Calculated properties

With r2SCAN+rVV10, we obtain for the Sb_S defect (next to 1 Bi and 2 In) in Bi2IInS4 in No. 12 (1/24 substitution) a calculated largest Eg near the Fermi energy of 0.695 eV and a calculated highest occupied to lowest unoccupied eigenvalue gap of 0.311 eV.
Calculations on the Zn_i× defect in zinc telluride (ZnTe) in No. 164 (36-atom supercell) with rVV10 (remark: doubtful) yield a net spin magnetic moment per cell of 0.192 μ_B and a max. atomic spin moment ms of 0.052 μ_B.
With DFT-r2SCAN, we obtain for the CoMoNb2 (1 1 0) surface in No. 123 (6.7 Å thick layer) a N(E) within ~0.2 eV of EF of 0.866 states/eV per atom, a spin polarization ratio near the Fermi energy of -11.42 % and a max. atomic spin moment ms of 1.665 μ_B.
Calculations on the C2GaNb4P (11-20) surface in No. 187 (4.8 Å thick layer) with DFT-r2SCAN yield a vacuum work function of 3.82 eV.
Calculations on the (100) surface of Hf5N4 in I4/m (14.2 Å film) with BLYP yield a N(E) within ~0.2 eV of EF of 0.456 states/eV per atom.
With DFT-HSE06, we obtain for the Ga_Fe defect in FeLa2LiO6 in No. 148 (1/4 substitution) (remark: not the ground state) a substitutional energy of 2.77 eV.
Calculations on the La2LiNbO6 (0 1 0) surface in No. 14 (8.6 Å thick layer) with DFT-PBEsol yield a surface energy σ of 1.02 J m-2.
Calculations on Ag2Br4Pb in No. 12 with DFT-r2SCAN yield a hole conductivity effective mass (directional harmonic mean) of 1.696 mₑ.
With SG4, we obtain for the FLaPRh (1 0 1) surface in No. 129 (10.7 Å thick layer) a N(E) within ~0.2 eV of EF of 0.327 states/eV per atom.
Calculations on Al2Ca4Cu5Zn in No. 38 with DFT-r2SCAN yield a bulk modulus B of 65 GPa.
Calculations on Cu8Se in No. 139 with DFT-PBEsol yield a frequency of the lowest Γ-point optical mode (negative values denote imaginary frequencies) of 101.0 cm^-1.
Calculations on the (010) surface of Ti4Mo in P21/m (4.4 Å film) with DFT-HSE06 (remark: doubtful: it includes the strain energy of another functional's geometry) yield a surface energy σ of 1.91 J m-2.
Calculations on a neutral P-on-Sb antisite (site 1 of 3) in Ga6PAs2Sb3 in Cm (36-atom cell, from the pure elements) with DFT (LDA) (remark: doubtful: it includes the strain energy of another functional's geometry) yield a formation energy E_f of -0.21 eV.
With DFT-HSE06, we obtain for a 2D form of manganese disulphide (MnS2) in No. 166 (layer number N = 1) a max. atomic spin moment ms of 3.421 μ_B.
Calculations on the Ag4Au5Pt (1 1 0) surface in No. 123 (8.1 Å thick layer) with DFT-HSE06 (remark: doubtful: it includes the strain energy of another functional's geometry) yield a surface energy σ of 0.99 J m-2.
Calculations on Zr2InAl in P4/mmm with DFT-PBEsol yield a bulk modulus B of 107 GPa.
Calculations on the (001) surface of K2HgCl4 in C2/m (6.9 Å film) with DFT-r2SCAN yield a VBM depth below vacuum of 6.21 eV.
Calculations on the Sn3Te (1 1 0) surface in No. 123 (6.1 Å thick layer) with DFT-r2SCAN (remark: doubtful) yield a N(E) within ~0.2 eV of EF of 0.528 states/eV per atom.
Calculations on Ni substituting for Ti in L12 TiPd3 in Pm-3m (1 in 8) with MACE-MPA-0 (machine-learned potential) yield a substitutional energy of 2.13 eV.
With HSE12s, we obtain for a (100)-cut slab of AlZnZr2 (~11 Å thick ({110} of the parent tetragonal lattice), outermost Al replaced by Tl) a calculated VBM–CBM gap of 0.00 eV.
With HSE12s, we obtain for the Mo3W5 (1 1 0) surface in No. 123 (4.4 Å thick layer) (remark: doubtful) a N(E) within ~0.2 eV of EF of 0.651 states/eV per atom.
Calculations on the FeTa5 (1 0 1) surface in No. 123 (12.1 Å thick layer) with DFT-HSE06 yield a total magnetic moment per atom of 0.14 μB per atom.
Calculations on the H_i× defect in AlGaMn in No. 131 (24-atom supercell, referenced to the pure elements) with DFT-PBEsol yield a formation energy E_f of 0.09 eV.
With DFT-r2SCAN, we obtain for the Al5BaPd2 (0 1 0) surface in No. 71 (18.3 Å thick layer) an average nearest-neighbor distance of 2.602 Å, a z_max − z_min of the slab's atomic positions of 16.99 Å and a shortest interatomic distance d_min of 2.366 Å.